Computed values

Q: What does mBEEF give for LaZr3 in P-6m2?
A: The volume is 25.4 Å³ per atom.

Task: estimate the r2SCAN0 result for LiGaS2 in I-42d.
Answer: computed band gap 5.23 eV
Experimentally, LiGaS2 (Pna21) has a band gap of 4.15 eV.